Crystal & Space group & Case & experiment & Theory & Remark & Result \\
\hline
W2Co3Al intermetallic & P4/mmm & on the lattice of Ti2Co3Al & - & DFT-PBEsol & - & density of states within about 0.2 eV of the Fermi level 1.207 states/eV per atom; spin polarisation near the Fermi level -29.78 %; largest spin moment on one atom 1.314 μB \\
CScMo & P3m1 & - & - & PET-OMat-S (machine-learned potential) & - & volume 14.7 Å³ per atom \\
CdCr2VO6 & R3 & R3 order with 38% unlike pairs & - & DFT-PBEsol & - & net magnetic moment 0.70 μB per atom \\
Nb6MoPd intermetallic & Cmmm & - & - & DFT-PBEsol & - & volume 16.8 Å³ per atom \\
PSe2 & R-3m & - & - & r2SCAN+D3(BJ) & - & density of states within about 0.2 eV of the Fermi level 0.437 states/eV per atom \\
In5AsAlP7 & R3m & -1% biaxial strain in the (0001) plane & - & PET-OMat-S (machine-learned potential) & - & volume 24.8 Å³ per atom \\
Ge2SnS3Se3 & P3m1 & - & - & LAK & doubtful: it includes the strain energy of another functional's geometry & formation energy -0.21 eV per atom \\
Hf3Pd2Sn3 & P-62m & - & - & TM & - & density of states within about 0.2 eV of the Fermi level 0.521 states/eV per atom \\
ZnHfO3 & R-3 & on the lattice of ZnTiO3 & - & DFT-PBEsol & - & mean distance to the nearest neighbour 1.960 Å; mean distance from the Hf site to its 6 nearest neighbours 2.037 Å \\
Sc7Ge2Te2 & Imm2 & -0.75% uniaxial strain along [001] & - & PET-MAD-S 1.6 (machine-learned potential) & - & energy relative to the unstrained cell 0.379 meV/atom; uniaxial stress, positive in tension -0.721 GPa \\
Au5SnSb & P4/mmm & - & - & DFT-PBEsol & - & density of states within about 0.2 eV of the Fermi level 0.413 states/eV per atom \\
CO & Fm-3m & - & - & DFT (LDA) & - & volume 7.3 Å³ per atom \\
NaCl-type NpAs & - & - & ordered moment = 2.5 μB (NaCl type, single crystal, for Np, field-induced ferromagnetic state at 50 kOe, neutron diffraction) & DFT (LDA) & - & density of states within about 0.2 eV of the Fermi level 3.806 states/eV per atom; mean Fermi velocity 0.803 10⁵ m/s; spin polarisation near the Fermi level 90.46 %; largest spin moment on one atom 3.272 μB \\
TlH2N & P21/m & +1.5% biaxial strain in the (001) plane & - & r2SCAN+rVV10 & doubtful: a label or description may not fit the structure that was computed & hole mass (harmonic mean over directions) 0.753 m_e; energy relative to the unstrained cell 0.266 meV/atom; mean in-plane stress, positive in tension 0.499 GPa \\
SnPt3S3Se5 & Pm & - & - & r2SCAN+D3(BJ) & - & calculated smallest direct gap 0.906 eV \\
WMo3S4Te4 & P-6m2 & +1.5% shear strain between [11-20] and [1-100] & - & rev-vdW-DF2 & - & energy relative to the unstrained cell 0.428 meV/atom; shear stress 0.667 GPa \\